{"formula": "2H-MoS2 (P63/mmc) containing 2.3×10²¹ cm⁻³ substitutional Br_S defects (6.25% of S sites)", "case": "non-SOC calculation, bulk layered phase, ordered array of charge-neutral dopants, undoped lattice constants from r2SCAN+rVV10", "xc": "TASK on r²SCAN+rVV10 geometries", "remark": "not checked against measurements; its carriers are neither clearly free nor bound", "energy of the conduction valley at K relative to the valley between Γ and K (undoped host) [eV]": -0.072}